Calculated properties

1. amorphous In-Ga-Zn oxide (In:Ga:Zn = 3:1:1), O atom (neighbours Zn at 2.00 Å (which has 4 O), In at 2.10 Å (5 O), In at 2.16 Å (6 O), In at 2.53 Å (6 O)), defect-free, quenched sample 4: HSE06 ΔSCF on r²SCAN geometries (remark: not checked against measurements; a learned potential made the glass) O 1s core-level binding energy shift relative to the O average in the defect-free film -0.21 eV
2. amorphous InGaZnO4 (cooled at 3 K/ps), O atom (of a hydroxyl; neighbours Ga at 1.97 Å (which has 4 O), In at 2.23 Å (5 O), In at 2.58 Å (6 O); H at 0.993 Å; 0.99 Å from the defect) at interstitial H (charge -1; as a hydroxyl; nearest metals Ga at 2.3 Å, Ga at 2.5 Å, In at 2.7 Å, In at 2.9 Å and Ga at 2.9 Å): r²SCAN ΔSCF (remark: a learned potential made the glass; it may ionize in a larger cell; metals trap two of the electrons, and in HSE06 such forms are almost never as stable as charge +1; includes a lasting rearrangement of the glass; without the cell's charged background, about 0.2 eV higher per unit of positive charge) O 1s core-level binding energy shift relative to the O average in the defect-free film 1.53 eV
3. non-crystalline In-Zn oxide of metal composition In:Zn = 1:3, O atom (of a hydroxyl; neighbours Zn at 2.03 Å (which has 4 O), Zn at 2.04 Å (4 O), Zn at 2.09 Å (4 O); H at 1.003 Å; 1.0 Å from the defect) at interstitial H (charge +1; as a hydroxyl; nearest metals Zn at 2.3 Å, Zn at 2.4 Å, Zn at 2.4 Å, Zn at 2.6 Å and Zn at 2.6 Å): r²SCAN ΔSCF (remark: a learned potential made the glass; without the cell's charged background, about 0.2 eV higher per unit of positive charge) O 1s core-level binding energy shift relative to the O average in the defect-free film 1.39 eV
4. o-Hf<sub>0.5</sub>Zr<sub>0.5</sub>O<sub>2</sub>(100) on a-Al<sub>2</sub>O<sub>3</sub>, O atom (bonded to 2 Al at 1.77 to 1.93 Å and 1 Zr at 2.15 Å; 2.4 Å from the defect's centre; 1.0 Å into the amorphous Al2O3 from the interface) at interstitial H (charge -1; 2.3 Å into the amorphous Al2O3 from the interface) in a stack: r²SCAN ΔSCF on HSE06 geometries (remark: atoms' shifts narrowly missed their lab check; one small model of the interface; the alloy is an ordered stand-in; includes a wider rearrangement of the stack; atoms move off their sites) change in the same atom's O 1s binding energy on introducing the defect -0.16 eV
5. non-crystalline SiO<sub>2</sub> carrying 4.1 Si-CH<sub>3</sub> terminations per nm² of surface, O atom (in C4H8O; bonded to C, and to Si of the surface) of reacted butanal (turned into C5H11O (with CH3 from the slab, on Si)), adsorbate coverage of 0.69 per nm²: HSE06 ΔSCF on r²SCAN+rVV10 geometries (remark: not checked against measurements; one small patch, and a learned potential made the glass; other products may be lower) core-level O 1s binding-energy shift (relative to O bonded to C in gaseous butanal) -1.51 eV
6. Si(100)-(2×1), with one OH and one H on each dimer, and every OH on the same side of the row, O atom (bonded to 2 Si of the surface) of reacted RuO4 (split into O2Ru (on Si) and 2 × O (on Si)), coverage 0.85 per nm²: PBEsol ΔSCF on r²SCAN+rVV10 geometries (remark: not checked against measurements; other products may be lower) O 1s BE shift (reference: O attached to Ru in RuO<sub>4</sub> vapor) -3.78 eV
7. Si(001)–SiO<sub>2</sub> interface model 4, O atom (bonded to 2 Si at 1.64 Å with an angle of 130°; 3.6 Å from the defect's centre; 1.2 Å into the amorphous SiO2 from the interface) at a Si dangling bond (backed by three Si, a model of the Pb1 centre) (charge 0; spin moment 1 μB; 0.8 Å into the Si from the interface) in a stack: PBEsol ΔSCF on HSE06 geometries (remark: atoms' shifts narrowly missed their lab check; one small model of the interface; the mean of any spin-split line) change in the same atom's O 1s binding energy on introducing the defect -0.03 eV
8. HfO<sub>2</sub>/SiO<sub>2</sub> bilayer on (110) silicon, O atom (bonded to 2 Si at 1.62 to 1.65 Å with an angle of 139°; 3.3 Å from the defect's centre; 0.6 Å into the amorphous SiO2 from the Si/SiO2 interface at the channel's lower face) at a Si dangling bond (backed by three Si, a centre of the Pb family) (charge 0; spin moment 1 μB; 0.9 Å into the Si from the Si/SiO2 interface at the channel's lower face) in a stack: r²SCAN ΔSCF on HSE06 geometries (remark: atoms' shifts narrowly missed their lab check; one small model of the interface; the mean of any spin-split line) change in the same atom's O 1s binding energy on introducing the defect 0.01 eV
9. Al2O3 on GaN(0001), O atom (bonded to 3 Al at 1.77 to 1.91 Å; 2.4 Å from the defect's centre; 2.8 Å into the amorphous Al2O3 from the interface at the Ga face (0001) of GaN) at an O vacancy (charge 0; 0.8 Å into the amorphous Al2O3 from the interface at the Ga face (0001) of GaN) in a stack: PBEsol ΔSCF on HSE06 geometries (remark: atoms' shifts narrowly missed their lab check; one small model of the interface; the glass has partly ordered) ΔBE(O 1s) vs. the interior mean of defect-free amorphous Al<sub>2</sub>O<sub>3</sub> -0.70 eV, initial-state contribution to the O 1s core-level shift relative to the mean line position inside defect-free amorphous Al<sub>2</sub>O<sub>3</sub> -0.24 eV, final-state contribution to the O 1s core-level shift relative to the mean line inside defect-free amorphous Al<sub>2</sub>O<sub>3</sub> -0.46 eV
10. non-crystalline Ga-Zn oxide of metal composition Ga:Zn = 1:5, O atom (neighbours Zn at 1.92 Å (which has 4 O), Zn at 1.93 Å (3 O), Zn at 2.00 Å (4 O), Zn at 2.03 Å (3 O); 2.46 Å from the defect) at an O vacancy holding one H (charge +1; as H on metal; the missing O was bonded to 4 Zn; nearest metals Zn at 1.7 Å, Zn at 2.1 Å, Zn at 2.7 Å, Zn at 2.7 Å and Ga at 3.2 Å): HSE06 ΔSCF on r²SCAN geometries (remark: not checked against measurements; a learned potential made the glass; without the cell's charged background, about 0.2 eV higher per unit of positive charge) O 1s core-level binding energy shift relative to the O average in the defect-free film 0.44 eV
11. amorphous 1:3:2 indium-gallium-zinc oxide, O atom (neighbours Ga at 1.82 Å (which has 4 O), Ga at 1.83 Å (4 O), Zn at 2.06 Å (4 O); 3.9 Å from the defect) at an O vacancy (charge 0; the missing O was bonded to 1 In, 1 Ga and 1 Zn; nearest metals Zn at 1.7 Å, In at 2.0 Å, Ga at 2.6 Å, Zn at 3.2 Å and Ga at 3.6 Å): r²SCAN ΔSCF (remark: not checked against measurements; a learned potential made the glass) O 1s core-level binding energy shift relative to the O average in the defect-free film -0.03 eV
12. Al2O3 on Ge(001), O atom (bonded to 3 Al at 1.76 to 2.04 Å; 1.5 Å into the amorphous Al2O3 from the interface) in a stack: PBEsol ΔSCF on HSE06 geometries (remark: atoms' shifts narrowly missed their lab check; one small model of the interface) O 1s binding energy shift relative to the average inside the amorphous Al<sub>2</sub>O<sub>3</sub> -0.92 eV, O 1s XPS shift (initial-state part, referenced to the average peak position inside the amorphous Al<sub>2</sub>O<sub>3</sub> film) -0.51 eV, screening contribution to the O 1s binding energy shift relative to the average in the amorphous Al<sub>2</sub>O<sub>3</sub> interior -0.41 eV